DFT results

Q: What does PET-OMAD-S (machine-learned potential) give for the (11-20) facet of ordered Ta0.5Nb0.5N in P-6m2, #187 (4.4 Å thick)?
A: The surface energy σ is 2.96 J m⁻².